Computed values

HSE06+D3(BJ) run on FeCl3 (P1), Se substituting for Cl (site 3 of 6), 1 in 24 finished: theoretical largest eigenvalue gap in the neighborhood of the Fermi level = 1.976 eV, theoretical energy of the lowest unoccupied state relative to the highest occupied state = 1.976 eV, net magnetic moment of the simulation cell (spin only) = 1 μB, highest spin moment of any atom = 3.953 μB
DFT (LDA) run on Ca2MnBr6, S dopant on a Br site (next to 2 Ca and 1 Mn) in a sheet, 1-in-18 replacement finished: electron affinity (EA) = 6.13 eV
PET-OMat-S (machine-learned potential) run on Hg6AsP3Cl4 (P1) (remark: doubtful: it includes the strain energy of another functional's geometry) finished: formation energy per atom = -0.34 eV per atom
DFT-PBEsol run on CoGaGe (Pnma, no. 62), Fe dopant on a Co site, 1-in-8 replacement finished: electronic DOS in a window of about ±0.4 eV centered on the Fermi energy = 0.590 states/eV per atom
DFT (LDA) run on TiSn4S5Se5 (Cm, no. 8), two-dimensional structure, 1L (remark: doubtful: the gap is so narrow that the bands may be crossed or inverted) finished: theoretical smallest direct gap = 0.533 eV
vdW-DF2 run on Mg2IrCu3 (R-3m, no. 166), neutral vacant Cu site, 24-atom supercell finished: electronic DOS in a window of about ±0.4 eV centered on the Fermi energy = 0.426 states/eV per atom
r²SCAN+SOC run on RuIr3 (P4/mmm, no. 123), (110)-oriented surface, film 7.6 angstroms in thickness finished: work function φ = 5.46 eV
GAM run on ScNiSn (Pnma, no. 62), (100)-oriented surface, film 13.2 angstroms in thickness finished: electronic DOS in a window of about ±0.2 eV centered on the Fermi energy = 0.766 states/eV per atom
DFT-PBEsol run on Zn4SSePoTe (I-4, no. 82) finished: polycrystalline longitudinal sound velocity = 3.895 km s⁻¹, polycrystalline transverse sound velocity = 2.050 km s⁻¹, Debye temperature derived from elastic moduli = 233.8 K
DFT-PBEsol run on Ti2CrN3 (P-3m1, no. 164), neutral vacant N site (site 2 of 3), 48-atom supercell finished: electronic DOS in a window of about ±0.4 eV centered on the Fermi energy = 0.442 states/eV per atom, degree of spin polarisation around E_F = 3.11 %, net magnetic moment of the simulation cell (spin only) = 15.09 μB, highest spin moment of any atom = 1.996 μB
PET-OMAD-S (machine-learned potential) run on Ag3AsO4 (P-43n, no. 218), Pt dopant on an Ag site, 1-in-12 replacement finished: substitutional energy = 1.06 eV
r²SCAN+SOC run on Cu2ZnSnS4 (I-4, no. 82), Se dopant on a Sn site, 1-in-5 replacement finished: theoretical largest eigenvalue gap in the neighborhood of the Fermi level = 0.704 eV, theoretical energy of the lowest unoccupied state relative to the highest occupied state = 0.704 eV
rev-vdW-DF2 run on Zr7TiCo4 (P1, no. 1), middle dopant–dopant configuration finished: electronic DOS in a window of about ±0.4 eV centered on the Fermi energy = 1.141 states/eV per atom
AM05 run on BaGa2Se4 (Cccm, no. 66) finished: directionally averaged hole effective mass (harmonic mean) = 0.661 mₑ
MACE-MPA-0 (machine-learned potential) run on BiTaO4 (P-1), Ru substituting for Bi (site 2 of 2), 1 in 4 finished: substitutional energy = 3.41 eV
DFT-r2SCAN run on WMo9Ge4Si2 (P1, no. 1), neutral vacant Mo site (site 2 of 8), 32-atom cell, chemical potentials of the pure elements finished: E_f = 1.18 eV
DFT-PBEsol run on Mg4ZnSn3 (P4/mmm) finished: formation energy per atom = -0.13 eV per atom
vdW-DF-cx run on La2Cr2C3 (C2/m), Cu substituting for Cr, 1 in 8 (remark: doubtful: it includes the strain energy of another functional's geometry) finished: substitutional energy = 1.28 eV
DFT-r2SCAN run on CdHg2Zn2Te5 (C2, no. 5), (100)-oriented surface, film 5.0 angstroms in thickness finished: electron affinity (EA) = 3.20 eV
r²SCAN-L run on MgZn7S7Te (P1), neutral S vacancy (site 6 of 7), 32-atom cell, from the pure elements (remark: doubtful: it includes the strain energy of another functional's geometry) finished: E_f = 3.92 eV
SOGGA run on W2RuNi (P4/mmm, no. 123), Cu dopant on a Ni site, 1-in-8 replacement (remark: doubtful: the average over energy may be far from the value at the Fermi level itself, and can even change the other way) finished: electronic DOS in a window of about ±0.4 eV centered on the Fermi energy = 0.594 states/eV per atom
DFT (LDA) run on Ba6CaMg (I4/mmm, no. 139), (100)-oriented surface, film 15.9 angstroms in thickness finished: electronic DOS in a window of about ±0.2 eV centered on the Fermi energy = 1.152 states/eV per atom
HISS run on Cu2CdSiS2Se2 (Fmm2), (110) surface, 13.9 Å film finished: electron affinity (EA) = 4.73 eV
DFT-PBEsol run on Sr2MnPt3Si4 (C222, no. 21), Cu dopant on a Pt site (4-fold site), 1-in-9 replacement finished: electronic DOS in a window of about ±0.4 eV centered on the Fermi energy = 0.520 states/eV per atom, degree of spin polarisation around E_F = -6.60 %, net magnetic moment of the simulation cell (spin only) = 8.484 μB, highest spin moment of any atom = 2.870 μB